First-principles data

[r2SCAN meta-GGA] cubic gallium monoarsenide, Au interstitial, q = +1: distance between Au and its 3 nearest Ga neighbours = 2.55 Å, Au–Ga bond-stretching force constant (3 nearest Ga neighbours) = 4.3 eV/Å², distance between Au and its 3 nearest As neighbours = 2.55 Å, Au–As bond-stretching force constant (3 nearest As neighbours) = 5.1 eV/Å²